Simulation summary

With MACE-MPA-0 (machine-learned potential), we obtain for AsBIn<sub>4</sub>P<sub>4</sub> (Imm2, No. 44) a lowest optical phonon at the zone centre (negative if imaginary) of 35.22 cm⁻¹.

With HSE, we obtain for O3-LiCoO2 a computed smallest direct gap of 4.085 eV.